Q: What does DFT (r2SCAN) give for Li2LaAg (space group Cmcm)?
A: The net moment is 0.00 μB/atom.

Q: What does DFT (r2SCAN) give for Y3BiO6 (space group Ia-3)?
A: The net moment is 0.00 μB/atom.

Q: What does DFT (r2SCAN) give for K2TaNbO6 (space group Cm)?
A: The net moment is 0.00 μB/atom.

Task: estimate the DFT (r2SCAN) result for Ag3AsBr6 (space group C2/m).
Answer: net moment 0.00 μB/atom

Q: What does r2SCAN+rVV10 give for Sr2SiSe3S (space group P21)?
A: The net moment is 0.00 μB/atom.

Q: What does DFT (r2SCAN) give for CsRu2P2 (space group I4/mmm)?
A: The net moment is 0.00 μB/atom.

Task: estimate the DFT (r2SCAN) result for BaLa2ZnO5 (space group I4/mcm).
Answer: net moment 0.00 μB/atom

Q: What does DFT (r2SCAN) give for TiFe6Si (space group P4/mmm)?
A: The net moment is 1.60 μB/atom.